DFT results

formula	space group	theory	result
V(OH)Br	I41md	r2SCAN+U	highest magnetic moment on any atom 2.29 μB; magnetic polarization J 0.00 T; FM stabilisation energy against the most favourable competing order -25.2 meV per magnetic atom
monoclinic F5MnSr	C2/c, monoclinic	r2SCAN+U	highest magnetic moment on any atom 3.25 μB; magnetic polarization J 0.00 T; FM stabilisation energy against the most favourable competing order -24 meV per magnetic atom
tetragonal Mg4MnO5	I4/m, tetragonal	r²SCAN	net magnetic moment μ 0.0 Bohr magnetons per atom
tetragonal AuCs2F6K	P4/m, tetragonal	r2SCAN+rVV10	calculated bandgap energy 1.0 eV
cubic Ca3Pb	Pm-3m, cubic	r²SCAN	bulk modulus B 30 GPa
tetragonal Ag2RbSbTe4	I-42m, tetragonal	HSE	calculated bandgap energy 0.3 eV
trigonal P2S8Sr3	P-3, trigonal	r2SCAN+rVV10	net magnetic moment μ 0.0 Bohr magnetons per atom
Rb2In3Br9	P-3m1	r2SCAN+rVV10	net magnetic moment μ 0.0 Bohr magnetons per atom